crystal & symmetry & system & method & remark & result \\
\hline
PbZnTe$_{2}$ & - & neutral Zn vacancy defect in a sheet, 36-site supercell, all Δμ = 0 relative to the elemental phases & optPBE-vdW & doubtful: it includes the strain energy of another functional's geometry & formation energy 1.47 eV \\
CdIrSn2 & Cmcm & - & vdW-DF-C09 & - & theoretical band gap 0.00 eV \\
Na2ZnPH & P21/m & - & PBEsol+D3(BJ) & doubtful: it includes the strain energy of another functional's geometry & formation energy -0.33 eV per atom \\
ordered Cd$_{0.4}$Zn$_{0.6}$S$_{0.6}$Se$_{0.4}$(100) slab & Imm2 & film thickness 7.9 Å & r2SCAN & - & electron affinity 3.84 eV \\
Hf2SiGe & P4/mmm & - & r2SCAN & - & transverse speed of sound in a polycrystal 2.301 km/s; elastic Debye temperature 285.4 K \\
vanadium(IV) oxyfluoride (VOF$_{2}$) & Imm2 & 2D sheet, layer count 2 & rev-vdW-DF2 & - & net magnetic moment 0.25 μB per atom \\
SnTe2 & R-3m & - & HSE06+D3(BJ) & - & theoretical band gap 0.00 eV \\
Mg$_{2}$AgInTe$_{4}$ & I$\bar{4}$2m & In-site Sc, substituted fraction x = 1/5 & r2SCAN & - & substitution energy -1.71 eV \\